{"formula": "the reaction cyclo[C(CH(CH3)2)CHCH2C(CH3)CHCH]* → cymene* + H* on Ru(10-11)", "case": "cymene: p-cymene", "xc": "rev-vdW-DF2", "remark": "this method missed its lab check; the saddle is mainly another motion than the bond's breaking", "transition-state energy relative to the adsorbed reactant [eV]": 0.39}
{"formula": "HF* → F* + H* on C-precovered Mo(110) (11.6 C/nm²)", "case": "1.12 nm² of surface per periodic cell", "xc": "rev-vdW-DF2", "remark": "this method missed its lab check on clean surfaces' barriers; the surface itself rearranges; the layer rearranges into a lower form than its reference; an adsorbed state may be short-lived; the layer has a lower arrangement that the search missed; counts from the reactant's rearranged layer; the search may have missed a lower arrangement of the layer; may include a further rebuilding of the surface", "transition-state energy relative to the adsorbed reactant [eV]": 0.43}